| compound | symmetry | system | method | calculated E_g [eV] | experimental value |
|---|---|---|---|---|---|
| PbBr2 (lead dibromide) | - | nanosheet, parallel-stacked bilayer, Br on top of Pb | HSE06@PBE | 3.51 | - |
| PtPdTe2SeS | Pm | 1 + 1 superlattice | DFT-LDA | 0.00 | - |
| B3 aluminium phosphide | - | - | GW (G0W0 from PBEsol) | 2.27 | band gap = 2.43 eV (zinc blende, 298 K) |
| MgSnSe2 | Pm, no. 6 | - | HSE06@PBE | 1.47 | - |
| NaAgCl2 | P4/nmm | 4 + 4 superlattice | r2SCAN meta-GGA | 1.90 | - |
| K4Cl2IBr | P2/m, no. 10 | 1/1 SL | PBE0@PBE | 6.01 | - |
| InAl3As4 | Amm2 | - | PBE0 | 2.52 | - |
| SbGaSe2S | - | sheet, two layers, parallel, Se over Se | HSEsol | 0.85 | - |